1. CaAg2SiSe4 [I222]: r2SCAN volume 24 A^3/atom
2. orthorhombic Ga7As5Sb2 [Imm2, No. 44]: mBEEF calculated gap between the highest occupied and lowest unoccupied levels 0.097 eV
3. monoclinic Zr3Co4Ge4 [C2/m, No. 12], Ni incorporated on the Co sublattice, 1 out of 12: r2SCAN lattice parameter a 7.617 Å, lattice constant b 12.89 Å, lattice parameter c 3.836 Å, average of the 10 shortest interatomic distances from the doping site 2.629 Å, relative change in volume per atom 0.115 %
4. tetragonal CaNiSiGe2 [I4mm, No. 107], (100) slab, t_film = 6.3 Å: vdW-DF-cx (remark: doubtful) electronic DOS in a window of about ±0.2 eV centered on the Fermi energy 0.507 states/eV per atom
5. SnHg3S4 [I-42m], (100) surface, 6.0 Å film: PBEsol E_vac − E_CBM 4.1 eV
6. NiSe [P42/mnm], (001) surface, 10.7 Å film: LDA electronic DOS in a window of about ±0.2 eV centered on the Fermi energy 0.819 states/eV per atom
7. trigonal LaScPd2Ga2 [P-3m1, No. 164], (10-10) slab, t_film = 11.5 Å: PBEsol specific surface energy 1.6 J/m2
8. monoclinic MgGaAlO4 [C2/m, No. 12], neutral Al on the Mg site, 42 atoms/cell: r2SCAN average outward movement of the atoms coordinating the defect site -0.053 Å, largest host-atom relaxation distance 0.139 Å
9. monoclinic PbSnSSe [Cm, No. 8]: PET-OMat-S (machine-learned potential) arithmetic mean of the Voigt and Reuss shear moduli 15.65 GPa, polycrystalline Young's modulus (Hill) 40.67 GPa, Poisson's ratio (Hill) 0.299, longitudinal sound velocity v_l (polycrystalline) 2.891 km/s, isotropic aggregate V_S 1.546 km/s, Θ_D (elastic) 169.9 K
10. monoclinic strontium metavanadate (SrV2O6) [C2/m, No. 12], Ag incorporated on the Sr sublattice, 1 out of 6: DD-PBE0 calculated gap between the highest occupied and lowest unoccupied levels 2.266 eV, net spin magnetic moment per cell 1 Bohr magnetons, largest local spin magnetic moment μ_spin 0.501 Bohr magnetons
11. tetragonal Co2AgCu [I4/mmm, No. 139], (100) slab, t_film = 3.6 Å: r2SCAN WF 4.4 eV
12. AlInGa6Te6Se2 [Cm]: PET-OMat-S+D3(BJ) (machine-learned potential) arithmetic mean of the Voigt and Reuss shear moduli 16.57 GPa, polycrystalline Young's modulus (Hill) 41.44 GPa, highest zone-center phonon frequency of the computed cell 361.1 cm^-1, mixing enthalpy with respect to P3m1 InGa3Te3Se and P3m1 AlGa3Te3Se -5.445 meV atom⁻¹, Poisson's ratio (Hill) 0.251
13. tetragonal LaSnSe [P4/nmm, No. 129], neutral Se on the Sn site, 24 atoms/cell: HSEsol electronic DOS in a window of about ±0.4 eV centered on the Fermi energy 0.365 states/eV per atom
14. La8As3P3N [R-3m], neutral La vacancy (5-fold site), 30-atom cell, from the pure elements: OFR2 (remark: doubtful: it includes the strain energy of another functional's geometry) defect formation energy 3.4 eV
15. tetragonal HfZrTi2N4 [P4/mmm, No. 123], neutral N vacancy (next to 4 Hf and 2 Ti), 32 atoms/cell: PBEsol electronic DOS in a window of about ±0.4 eV centered on the Fermi energy 0.427 states/eV per atom
16. Ag3BiTe4 [C2/m]: PBEsol electronic DOS in a window of about ±0.4 eV centered on the Fermi energy 0.421 states/eV per atom
17. triclinic In5Ga3Te3Se5 [P1, No. 1], neutral Te vacancy (site 3 of 3), 32-atom supercell, referenced to the pure elements: r2SCAN+D3(BJ) defect formation energy 2.1 eV
18. In2Ga4PSb5 [P3m1], neutral Sb-on-Ga antisite (site 2 of 4), 48-atom cell: PBEsol calculated gap between the highest occupied and lowest unoccupied levels 0.000 eV
19. rhombohedral HgSbAs [R3m, No. 160]: PBEsol (remark: without LO-TO splitting) highest-frequency Γ mode without LO–TO splitting 201 cm^-1
20. Y4InSnC2 [P-6m2]: vdW-DF2 electronic DOS in a window of about ±0.4 eV centered on the Fermi energy 0.556 states/eV per atom
21. trigonal ZrSn2O6 [P-31m, No. 162], neutral Sn vacancy, 27 atoms/cell: LDA net spin magnetic moment per cell 4 Bohr magnetons, largest local spin magnetic moment μ_spin 0.515 Bohr magnetons
22. monoclinic GaAlSSe2 [Cc, No. 9], (010) slab, t_film = 17.2 Å: HSE06 specific surface energy 0.3 J/m2
23. tetragonal yttrium tetraboride (YB4) [P4/mbm, No. 127], Cd incorporated on the Y sublattice, 1 out of 8: r2SCAN substitution energy E_sub 5.0 eV
24. monoclinic Ti3Co2Pd2As4 [Pm, No. 6], neutral As vacancy (next to 3 Co, 1 Pd and 4 Ti), 33 atoms/cell: HSE06 electronic DOS in a window of about ±0.4 eV centered on the Fermi energy 0.237 states/eV per atom, electron spin polarization in an energy window around E_F -28.23 %, net spin magnetic moment per cell 5.101 Bohr magnetons, largest local spin magnetic moment μ_spin 1.832 Bohr magnetons
25. monoclinic Ba4AuAg2 [C2/m, No. 12], (110) slab, t_film = 13.8 Å: r2SCAN+SOC electronic DOS in a window of about ±0.2 eV centered on the Fermi energy 0.775 states/eV per atom
26. Pd9Sn2Bi [P4/mmm]: HSE06 electronic DOS in a window of about ±0.4 eV centered on the Fermi energy 0.269 states/eV per atom, arithmetic mean of the Voigt and Reuss shear moduli 55.10 GPa, polycrystalline Young's modulus (Hill) 147.7 GPa, C11 213.5 GPa, C12 121.3 GPa, C13 125.9 GPa
27. Cs4Na4Tl4Bi3Sb [R3m]: PBEsol+D3(BJ) (remark: doubtful: it includes the strain energy of another functional's geometry) mixing enthalpy with respect to R3m CsNaTlBi and R3m CsNaTlSb 0.659 meV atom⁻¹
28. rhombohedral Cs2Rb2HgBi2 [R-3m, No. 166], (11-20) slab, t_film = 15.9 Å: HSE06 calculated minimum direct band gap 0.707 eV
29. tetragonal HfNb2WN2 [P4mm, No. 99], S incorporated on the N sublattice (next to 4 Hf, 1 Nb and 1 W), 1 out of 8: SG4 electronic DOS in a window of about ±0.4 eV centered on the Fermi energy 0.669 states/eV per atom
30. tetragonal AgCuTl2Cl6 [I4/mmm, No. 139]: PBEsol C33 38.40 GPa, C44 7.14 GPa, Poisson's ratio (Hill) 0.358, longitudinal sound velocity v_l (polycrystalline) 2.874 km/s, isotropic aggregate V_S 1.352 km/s, Θ_D (elastic) 158.5 K
31. tetragonal Au5Zn4Al [P4/mmm, No. 123]: PET-MAD-S 1.6 (machine-learned potential) (remark: doubtful: it relaxed to a cell whose proportions differ from the given one's by over 8%; without LO-TO splitting) highest-frequency Γ mode without LO–TO splitting 248 cm^-1
32. Ca2CdI6 [C2/m], sheet, 2 layers: HSE06+D3 calculated minimum direct band gap 3.759 eV